Simulation summary

Formula  Symmetry  Case  Functional  Remark  Result  experiment
Sr$_{2}$ZrTiO$_{6}$  P4/mmm, no. 123  -  LDA  -  volume 12.7 Å³ per atom  -
LaScBiAlO$_{6}$  R3, no. 146  -3.6% uniaxial strain along [1-100]  r²SCAN  -  calculated band gap 2.76 eV  -
PtNi3Ge4  Pm  -  SevenNet-l3i5 (machine-learned potential)  -  lowest optical phonon at the zone centre (negative if imaginary) 78.95 cm⁻¹  -
BiScSe$_{2}$Te  -  2D sheet  revTPSS  -  electron affinity 5.04 eV  -
AgAuO  Cmme, no. 67  at 2.5 GPa  PET-MAD-S 1.6 (machine-learned potential)  -  volume 17.1 Å³ per atom  -
InSbSTe$_{2}$  -  2D sheet  PET-OMAD-S (machine-learned potential)  without LO-TO splitting  highest zone-center phonon frequency 221 cm⁻¹  -
La$_{2}$PbHfO$_{6}$  R$\bar{3}$, no. 148  +3% biaxial strain in the (0001) plane, other dimensions held  PET-MAD-S 1.6 (machine-learned potential)  -  energy relative to the unstrained cell 25.80 meV/atom; mean in-plane stress, positive in tension 7.972 GPa  -
Ag$_{2}$CdMnCl$_{6}$  R3, no. 146  -  HSE03  -  largest spin moment on one atom 4.541 μB  -
Mn$_{2}$NiCu  R3m, no. 160  +1.2% shear strain between [0001] and [11-20]  r²SCAN  -  density of states within about 0.2 eV of the Fermi level 1.188 states/eV per atom; mean Fermi velocity 2.469 10⁵ m/s; energy relative to the unstrained cell 0.376 meV/atom; shear stress 0.933 GPa  -
strontium gallate  Cc, no. 9  -  LDA  doubtful: it includes the strain energy of another functional's geometry  formation energy -2.43 eV per atom  -
ordered Ga$_{0.75}$Al$_{0.25}$As  P1, no. 1  Cm order with 42% unlike pairs  GGA-PBEsol  -  volume 23.0 Å³ per atom  -
La$_{2}$Sb  I4/mmm, no. 139  -  GGA-PBEsol  -  lattice constant a 4.572 Å; lattice constant c 18.01 Å; density 7.049 g/cm³; mean distance to the nearest neighbour 3.277 Å; shortest distance from Sb to its first shell of neighbours 3.299 Å; longest distance from Sb to its first shell of neighbours 3.370 Å  a = 4.626, c = 18.06 Å (powder, 298 K, X-ray diffraction), density 6.87 g/cm³ (298 K, X-ray density)
EuGe2  P6/mmm  +3% biaxial strain in the (0001) plane  LDA  -  mean Fermi velocity 3.027 10⁵ m/s; largest spin moment on one atom 6.499 μB; energy relative to the unstrained cell 17.85 meV/atom; mean in-plane stress, positive in tension 4.405 GPa  -
HfNb$_{2}$C$_{3}$  C2/m, no. 12  -  GGA-PBE  -  lattice constant a 10.62 Å; lattice constant b 3.204 Å; lattice constant c 9.077 Å; density 9.520 g/cm³; mean distance to the nearest neighbour 2.255 Å  -
HfWCN  P3m1, no. 156  -  LDA  -  calculated band gap 0.00 eV  -
Ba2PbWO6  I4/m  -  GGA-PBEsol  -  mean electron effective mass 0.66 electron masses  -